Computed values

Task: estimate the HSE06-D3(BJ)//r2SCAN+rVV10 result for the etch step (*Ge)2(*SiH)SiH + H2O2(g) → (*Ge)2SiH(OH) + *SiH(OH) (H2O2 breaking the Si-Si dimer bond; Ge in place of two of the site's Si neighbours) on Si(100)-(2×1) slab fully H-capped at the dimers, one H per dimer atom (1.18 nm² cell) (remark: r2SCAN+rVV10 missed its lab check on barriers; a higher saddle may lie on the way; a lower path may exist; its electronic state is in doubt; other bonds change too; the etchant has already bound at the start; the saddle covers only part of the step; the saddle may be that of another motion).
Answer: reverse reaction barrier 5.98 eV